DFT results

Formula	Symmetry	System	Functional	Remark	Result
ordered CrTeBr0.5I0.5	-	ultrathin sheet	r2SCAN	doubtful	WF 5.6 eV
ordered In0.8Ga0.2As	I-4, no. 82	-	PET-MAD-S 1.6 (machine-learned potential)	-	formation enthalpy -0.4 eV atom⁻¹
Au3SnBi3	R-3	(0001) surface, 11.3 Å film	MS-B86bl	doubtful	average DOS within approximately ±0.2 eV of the Fermi level 0.488 states/eV per atom
Ti2WRh	P4/mmm	(110) surface, 4.4 Å film	LDA	-	average DOS within approximately ±0.2 eV of the Fermi level 1.444 states/eV per atom